Simulation summary

At the r2SCAN+U level, CrP4O12 in P-1 shows an average on-site IFC (Cr) of 422 N/m, an average on-site IFC (P) of 949 N/m and an average on-site IFC (O) of 380 N/m.
According to r2SCAN meta-GGA, F$_{8}$KRe in P4/nmm has an average on-site IFC (K) of 21 N/m, an average on-site IFC (Re) of 991 N/m and an average on-site IFC (F) of 192 N/m.
At the r2SCAN meta-GGA level, O$_{9}$P$_{3}$Zn in Cc shows an average on-site IFC (Zn) of 123 N/m, an average on-site IFC (P) of 834 N/m and an average on-site IFC (O) of 359 N/m.
According to r2SCAN meta-GGA, Ba$_{2}$HfO$_{6}$Zr in Fm$\bar{3}$m has an average on-site IFC (Ba) of 95 N/m, an average on-site IFC (Hf) of 359 N/m, an average on-site IFC (Zr) of 347 N/m and an average on-site IFC (O) of 161 N/m.
At the r2SCAN meta-GGA level, beta-Al$_{9}$Mn$_{3}$Si shows an average on-site IFC (Mn) of 202 N/m, an average on-site IFC (Al) of 116 N/m and an average on-site IFC (Si) of 174 N/m.
According to r2SCAN+rVV10, I$_{4}$SeTl$_{6}$ in P4/mnc has an average on-site IFC (Tl) of 27 N/m, an average on-site IFC (Se) of 61 N/m and an average on-site IFC (I) of 31 N/m.
According to r2SCAN+U, F$_{8}$Ni$_{2}$Pd in C2/m has an average on-site IFC (Ni) of 209 N/m, an average on-site IFC (Pd) of 729 N/m and an average on-site IFC (F) of 147 N/m.
At the r2SCAN meta-GGA level, BaNd$_{2}$O$_{7}$Sc$_{2}$ in P4$_{2}$/mnm shows an average on-site IFC (Ba) of 101 N/m, an average on-site IFC (Nd) of 214 N/m, an average on-site IFC (Sc) of 282 N/m and an average on-site IFC (O) of 153 N/m.
According to r2SCAN+U, Br$_{6}$Na$_{2}$U in P$\bar{3}$m1 has an average on-site IFC (Na) of 26 N/m, an average on-site IFC (U) of 207 N/m and an average on-site IFC (Br) of 50 N/m.
According to r2SCAN meta-GGA, AsPtSr in P6$_{3}$/mmc has an average on-site IFC (Sr) of 61 N/m, an average on-site IFC (Pt) of 101 N/m and an average on-site IFC (As) of 125 N/m.
At the r2SCAN meta-GGA level, antipolar orthorhombic HfO$_{2}$ shows an average on-site IFC (Hf) of 363 N/m and an average on-site IFC (O) of 230 N/m.
According to r2SCAN+rVV10, BaHIO in Pnma has an average on-site IFC (Ba) of 92 N/m, an average on-site IFC (O) of 324 N/m, an average on-site IFC (H) of 274 N/m and an average on-site IFC (I) of 34 N/m.
According to r2SCAN meta-GGA, Ge$_{2}$MgO$_{8}$Sr$_{3}$ in C2/c has an average on-site IFC (Sr) of 110 N/m, an average on-site IFC (Mg) of 156 N/m, an average on-site IFC (Ge) of 611 N/m and an average on-site IFC (O) of 219 N/m.
According to r2SCAN+rVV10, As$_{2}$PSb in Pm has an average on-site IFC (Sb) of 125 N/m, an average on-site IFC (As) of 120 N/m and an average on-site IFC (P) of 134 N/m.
According to r2SCAN+rVV10, NbP$_{2}$S$_{8}$ in Cmce has an average on-site IFC (Nb) of 366 N/m, an average on-site IFC (P) of 376 N/m and an average on-site IFC (S) of 177 N/m.
At the r2SCAN meta-GGA level, Ga2O(PO4) in P-1 shows an average on-site IFC (Ga) of 253 N/m, an average on-site IFC (P) of 1008 N/m and an average on-site IFC (O) of 336 N/m.
According to r2SCAN+rVV10, Sr3Ca5Te8 in R-3m has an average on-site IFC (Sr) of 71 N/m, an average on-site IFC (Ca) of 59 N/m and an average on-site IFC (Te) of 71 N/m.
At the r2SCAN meta-GGA level, CuF$_{6}$Rh in R$\bar{3}$ shows an average on-site IFC (Cu) of 272 N/m, an average on-site IFC (Rh) of 624 N/m and an average on-site IFC (F) of 144 N/m.
At the r2SCAN+rVV10 level, monoclinic Tl2KRb3Cl6 in C2/m shows an average on-site IFC (Rb) of 36 N/m, an average on-site IFC (K) of 32 N/m, an average on-site IFC (Tl) of 27 N/m and an average on-site IFC (Cl) of 30 N/m.
According to r2SCAN meta-GGA, monoclinic PrCuS2 in P21/c has an average on-site IFC (Pr) of 127 N/m, an average on-site IFC (Cu) of 52 N/m and an average on-site IFC (S) of 112 N/m.
According to r2SCAN+U, Ba$_{4}$Mn$_{3}$O$_{12}$Sc in R$\bar{3}$m has an average on-site IFC (Ba) of 87 N/m, an average on-site IFC (Mn) of 393 N/m, an average on-site IFC (Sc) of 164 N/m and an average on-site IFC (O) of 166 N/m.
According to r2SCAN meta-GGA, GaO$_{6}$SbZn$_{2}$ in R3 has an average on-site IFC (Zn) of 160 N/m, an average on-site IFC (Ga) of 240 N/m, an average on-site IFC (Sb) of 572 N/m and an average on-site IFC (O) of 225 N/m.
According to r2SCAN+rVV10, K5AgBi2 in R-3m has an average on-site IFC (K) of 22 N/m, an average on-site IFC (Ag) of 60 N/m and an average on-site IFC (Bi) of 58 N/m.
At the r2SCAN+U level, Mn$_{2}$O$_{14}$P$_{4}$Sr in P$\bar{1}$ shows an average on-site IFC (Sr) of 97 N/m, an average on-site IFC (Mn) of 346 N/m, an average on-site IFC (P) of 997 N/m and an average on-site IFC (O) of 363 N/m.